Calculated properties

DFT-PBEsol run on TiNa2O3, film with its surfaces parallel to the (001) planes, ~8 Å thick, outermost Na replaced by Li finished: E_vac − E_VBM = 6.2 eV
r2SCAN+rVV10 run on molybdenum trioxide-II, platinum on the molybdenum site, Pt doping level: 25% finished: total spin magnetic moment of the cell = 2 Bohr magnetons, largest atomic spin magnetic moment = 0.951 Bohr magnetons
r2SCAN+SOC run on V2TaSi6 (C222), neutral vanadium monovacancy, supercell size: 36 atoms, reference: pure elements (remark: doubtful: it includes the strain energy of another functional's geometry) finished: defect formation energy = 3.5 eV
DFT-r2SCAN run on Sr2Cu3O5 (Cmmm) finished: electronic DOS in a window of about ±0.4 eV centered on the Fermi energy = 0.257 states/eV per atom
DFT-r2SCAN run on Pd2AgCuIn (R3m), (11-20) surface, 7.2 Å film (remark: doubtful) finished: electronic DOS in a window of about ±0.2 eV centered on the Fermi energy = 0.454 states/eV per atom
mBEEF run on SnCaLi(11-20) surface (P-6m2), d_slab = 4.9 Å finished: electronic DOS in a window of about ±0.2 eV centered on the Fermi energy = 0.445 states/eV per atom
DFT-HSE06 run on Sr2FeRuO6 (Fm-3m) finished: isotropic shear modulus μ (Hill approximation) = 99.20 GPa, modulus of elasticity (Hill average) = 251.0 GPa, largest atomic spin magnetic moment = 4.138 Bohr magnetons, SrFeO3–SrRuO3 mixing energy (Pm-3m endmembers as reference) = -125.8 meV/atom, polycrystalline Poisson's ratio ν (Hill average) = 0.265, polycrystalline longitudinal elastic wave velocity vl = 7.251 km s⁻¹
DFT-r2SCAN run on Mg4CdO5 (I-4) finished: density ρ = 3.817 g/cc, nearest-neighbor distance averaged over all atoms = 1.993 Å, cell length a = 7.344 Å, lattice parameter c = 4.673 Å, mean Mg–neighbor distance (4 nearest neighbors) = 1.974 Å
r2SCAN+SOC run on Ru7B3 (P6_3mc), platinum on the ruthenium site (site 1 of 3), site fraction 1/28 finished: electronic DOS in a window of about ±0.4 eV centered on the Fermi energy = 0.822 states/eV per atom
DFT-HSE06 run on Sc2O(11-20) surface (P-3m1), d_slab = 6.4 Å (remark: doubtful: it includes the strain energy of another functional's geometry) finished: surface formation energy = 1.1 J/m²
DFT-r2SCAN run on Sn2SiGe3 (I-4m2), (100) surface, 6.3 Å film, hydrogen-capped finished: film thickness t between the outermost non-hydrogen atom centers = 4.232 Å, shortest distance between non-H atoms = 2.384 Å
DFT-HSE06 run on AgCuCs2O2 (Fmmm) finished: mean atomic volume = 26 A^3/atom
DFT-HSE06 run on Sc4As3Se (Cmmm), I substituting for Se, 1 in 4 finished: ΔE_sub = 2.5 eV
DFT-PBEsol run on Sn2Ca4N(001) surface (I4_1/amd), d_slab = 21.5 Å finished: work function Φ = 3.7 eV
DFT-PBEsol run on FeAlGe (P4/nmm), (001) surface, 16.4 Å film finished: electronic DOS in a window of about ±0.2 eV centered on the Fermi energy = 0.610 states/eV per atom
evGW0@r2SCAN run on NbTaO5 (C2) finished: calculated largest eigenvalue gap in the neighborhood of the Fermi level = 4.391 eV, calculated occupied-unoccupied gap = 4.391 eV
DFT-PBEsol run on DyAu2Al2 (P4/nmm) finished: magnetization M = 0.9 μB/atom
DFT-r2SCAN run on Sn2Ge3C(100) surface (Imm2), d_slab = 3.9 Å finished: surface formation energy = 0.5 J/m²
DFT-r2SCAN run on Pb2NaCsBr6 (R3), neutral bromine monovacancy (site 2 of 2), supercell of 30 atoms finished: mean outward displacement of first-shell atoms from the defect site = -0.085 Å, max. displacement of host atoms = 0.600 Å
HSE06+D3(BJ) run on VHfSe4 (P2_1/m), 2D sheet, 1L (remark: doubtful: the cells may be in different spin or electronic states, so their differences needn't come from the stated change) finished: work function Φ = 5.8 eV
GAM run on Al2TaTi5C4 (P-3m1) finished: electronic DOS in a window of about ±0.4 eV centered on the Fermi energy = 0.352 states/eV per atom
DFT-PBEsol run on Cr4FeMgO8 (Imm2), neutral chromium monovacancy (site 2 of 2), supercell size: 28 atoms, reference: pure elements (remark: doubtful) finished: defect formation energy = 2.6 eV
DFT-HSE06 run on Hg3STe2(100) surface (Imm2), d_slab = 8.9 Å finished: calculated Eg (direct) = 1.431 eV
PET-OMat-S (machine-learned potential) run on Ni6PdPt2 (P4_2/mnm) finished: formation energy per atom = 0.0 eV atom⁻¹